{"compound": "SiO2/4H-SiC(11-20) interface", "system": "Si atom (bonded to 3 C at 1.87 to 1.93 Å and 1 Si at 2.44 Å; 2.1 Å from the defect's centre; 0.7 Å into the 4H-SiC from the interface) at an O vacancy with added H (charge +1; 0.7 Å into the amorphous SiO2 from the interface) in a stack", "method": "HSE06 ΔSCF", "remark": "atoms' shifts narrowly missed their lab check; one small model of the interface; the passivant doesn't stay bonded at the defect; the frozen core made Si's shifts 12% too large in test molecules", "core-level Si 2p binding-energy shift (relative to the same atom without the defect) [eV]": 0.14}